Computed values

[r²SCAN] Ar grain-boundary diffusion in fcc Rh along the Σ5 (310)[001] symmetric tilt boundary (remark: this method missed its lab check; may depend on the cell's width): activation energy for migration of the Ar interstitial or interstitialcy along [001] = 1.61 eV